Simulation summary

ωB97M-V//PBE0-D3(BJ) run on gas-phase reaction SiH3(NC4H8) → SiH3 + NC4H8, NC4H8: pyrrolidino (remark: not checked against measurements) finished: bond dissociation enthalpy, ΔH_298 = 371.7 kJ mol⁻¹, ΔGr at 298 K and 1 bar = 323 kJ mol⁻¹, ΔGr at 500 K and 1 bar = 288 kJ mol⁻¹, ΔGr at 700 K and 1 bar = 253 kJ mol⁻¹
HSE06 (partly with r2SCAN force constants) + T-matrix and Boltzmann transport run on Ga1 In1 O4 Zn1 (space group No. 160), N at the O position, ordered structure, O site coordinated by 3 Ga and 1 Zn, neutral charge state, 1 unpaired electron, defect concentration 1×10²⁰ cm⁻³ (remark: the same calculation in r2SCAN missed its lab check; leaves out scattering by the defect's spin or reorientation; the real, disordered material conducts heat much less well) finished: mean phonon-defect scattering rate τ⁻¹ at 0.5 THz from the force-constant perturbation VK alone = 0.00089 ns⁻¹, mean phonon-defect scattering rate τ⁻¹ at 1 THz from the force-constant perturbation VK alone = 0.018 ns⁻¹, mean phonon-defect scattering rate τ⁻¹ at 1.5 THz from the force-constant perturbation VK alone = 0.11 ns⁻¹, mean phonon-defect scattering rate τ⁻¹ at 2 THz from the force-constant perturbation VK alone = 0.46 ns⁻¹, mean phonon-defect scattering rate τ⁻¹ at 3 THz from the force-constant perturbation VK alone = 14 ns⁻¹, mean phonon-defect scattering rate τ⁻¹ at 4 THz from the force-constant perturbation VK alone = 6.0 ns⁻¹
HSE06+D3(BJ)//r2SCAN+rVV10 run on a 6-atom Cu cluster on monolayer WS2, lowest form found, unreacted with the surface (remark: the same calculation in r2SCAN+rVV10 missed its lab check) finished: binding energy per atom relative to isolated adatoms (positive = bound) = 1.15 eV, binding energy per atom relative to free atoms (positive = bound) = 2.24 eV, dissociation energy into adsorbed 4-atom and 2-atom clusters = 2.36 eV
PBE0-D3(BJ) run on gaseous ScCl3(C2H4) finished: Sc-Cl bond length (central atom to ligand) = 2.285 Å, Sc-C bond length (central atom to ligand) = 2.684 Å, intrinsic atomic orbital (IAO) charge of the central Sc atom = 1.25 e, Q_Bader of the central Sc = 1.98 e
r2SCAN on HSE06 geometries run on bixbyite In2O3, N–N defect pair (N_O–N_O), charge +3, spin 1/2, about C1 symmetry, nucleus: O with 4 In at 2.12 to 2.23 Å, 2.82 Å from the atom with the most spin finished: e²qQ/h for ¹⁷O = -1.71 MHz, ∫(ρ↑ − ρ↓) dV over the atom's Voronoi cell = 0.024 electrons
r2SCAN ΔSCF on r2SCAN+rVV10 geometries run on am-Al2O3 with a surface OH concentration of 7.2 per nm², surface Al atom (bonded to 5 O, and to F of the adsorbate; 1.8 Å below the adsorbate-free surface's top heavy atom) beside intact adsorbed SF4, adsorbed at a surface density of 0.90 × 10¹⁴ per cm² (remark: its lab check passed, but had no case like this; one small patch, and a learned potential made the glass; the surface is metastable, as it has a lower form; partly dissociated, with a bond stretched by over 18%; at best metastable, as a reacted form is lower) finished: aluminum 2p3/2 core-electron binding energy shift (ΔCEBE) from the same level in the substrate = 0.84 eV, Al 2p3/2 XPS shift due to initial-state effects, measured from the substrate's own peak = 0.61 eV, Al 2p3/2 XPS shift due to final-state effects, measured from the substrate's own peak = 0.23 eV
a collision-limit estimate on CCSD(T)//PBE0-D3(BJ) run on gas-phase reaction WF6(PMe3) → WF6 + PMe3 (remark: not checked against measurements; at the collision or kT/h limit) finished: upper-limit estimate of log10(k∞ / s⁻¹) at T = 400 °C = 13.1
hybrid DFT (HSE06) run on HfZrO4 (space group Pc), Ti on Hf's site, polar orthorhombic phase, Hf and Zr in alternate (001) planes, charge -2, spin 1, about C1 symmetry, nucleus: Ti with 7 O at 2.15 to 2.41 Å, part of the defect and with the most spin (remark: not checked against measurements) finished: CQ(⁴⁷Ti) = -24.6 MHz, electric field gradient asymmetry parameter = 0.48